DFT results

Gd3AlC in Pm-3m, -2.4% biaxial strain in the (001) plane
functional: HSE06 hybrid DFT
calculated band gap: 0.0 eV

La2 Na2 S3 Se1 in Cm, No. 8
functional: HSE06 hybrid DFT
calculated band gap: 3.2 eV

Co3 Mn2 Tl1 in Cmmm, No. 65
functional: PBEsol+DMFT
calculated band gap: 0.0 eV

Ag1 S2 Sc1 in P3m1, No. 156
functional: HSE06 hybrid DFT
calculated band gap: 2.6 eV

Au2 Mo1 Ta1 in Cmmm, No. 65, using the TaMoIr₂ cell parameters
functional: AM05
calculated band gap: 0.0 eV

Li2 Y1 Zr1 in Fm-3m, No. 225, using the YZrZn₂ cell parameters
functional: rev-vdW-DF2
calculated band gap: 0.0 eV

Ag1 Cu1 Ga1 in P-6m2, No. 187
functional: DFT-LDA
calculated band gap: 0.0 eV

Co1 Pt1 Zn1 Zr1 in F-43m, No. 216, using the ZrCoNiZn cell parameters
functional: PBEsol+SOC
calculated band gap: 0.0 eV